DFT results

RaSrMgSb2 [Cmc21]
functional: r2SCAN+rVV10
computed energy gap: 0.83 eV

monoclinic Cs<sub>2</sub>RbTiCl<sub>6</sub> [C2/m]
functional: HSE
computed energy gap: 2.73 eV

tetragonal Ba<sub>4</sub>GeAs<sub>4</sub> [P4<sub>2</sub>/nmc]
functional: HSE
computed energy gap: 0.78 eV

orthorhombic EuTa<sub>2</sub>N<sub>4</sub> [Cmcm]
functional: HSE
computed energy gap: 0.00 eV

RbBa2US5 [Immm]
functional: HSE
computed energy gap: 2.16 eV

triclinic C<sub>11</sub>H<sub>11</sub>NO<sub>4</sub>S [P-1]
functional: HSE
computed energy gap: 3.27 eV

trigonal RaZnPH [P3m1]
functional: r²SCAN
computed energy gap: 1.69 eV

monoclinic C<sub>4</sub>H<sub>3</sub>BrClN<sub>3</sub> [P2<sub>1</sub>/c]
functional: r2SCAN+rVV10
computed energy gap: 3.31 eV

monoclinic Fe<sub>3</sub>Ni<sub>6</sub>Ge [P2<sub>1</sub>/m]
functional: r²SCAN
computed energy gap: 0.00 eV

orthorhombic ScZrAl<sub>2</sub> [Cmmm]
functional: r²SCAN
computed energy gap: 0.00 eV

rhombohedral Y<sub>3</sub>Fe<sub>6</sub>CoNi<sub>2</sub> [R-3m]
functional: HSE
computed energy gap: 0.00 eV

triclinic C<sub>36</sub>H<sub>34</sub>O<sub>2</sub> [P-1]
functional: HSE
computed energy gap: 2.40 eV

trigonal LiAcCu<sub>2</sub>As<sub>2</sub> [P-3m1]
functional: HSE
computed energy gap: 0.00 eV

orthorhombic Rb<sub>2</sub>TeSe<sub>2</sub> [Imm2]
functional: HSE
computed energy gap: 1.17 eV

monoclinic FeAmI<sub>6</sub> [C2/m]
functional: HSE
computed energy gap: 0.92 eV

K2AgAuH6 [I4/mmm]
functional: HSE
computed energy gap: 2.26 eV

C14H8AgN3O3 [P-1]
functional: r2SCAN+rVV10
computed energy gap: 1.75 eV

Hg3SnSe2F6 [P-3m1]
functional: r2SCAN+rVV10
computed energy gap: 2.83 eV

Zr5Co2Cu [I4/mcm]
functional: r²SCAN
computed energy gap: 0.00 eV

triclinic KMn(HSO<sub>4</sub>)(SO<sub>4</sub>)·2H<sub>2</sub>O [P1]
functional: HSE
computed energy gap: 5.76 eV

orthorhombic CaAg<sub>5</sub>In<sub>7</sub> [Imm2]
functional: r²SCAN
computed energy gap: 0.00 eV

triclinic C<sub>13</sub>H<sub>16</sub>N<sub>2</sub>O<sub>3</sub>Pd [P-1]
functional: HSE
computed energy gap: 4.13 eV

tetragonal BaMn<sub>2</sub>Bi<sub>2</sub> [I4/mmm]
functional: HSE
computed energy gap: 0.68 eV

tetragonal Ti<sub>4</sub>AgIn<sub>3</sub> [I4/mmm]
functional: r²SCAN
computed energy gap: 0.00 eV